Simulation summary

Compound  Case  Theory  Average nearest-neighbor distance ⟨dNN⟩ [Å]  Thickness between the outermost atoms [Å]  Nearest-neighbour separation between a substitutional atom and the host film [Å]
Ga  (0001)-oriented film, ca. 12 Å thick, outermost gallium exchanged for indium  PBEsol  2.681  11.11  2.918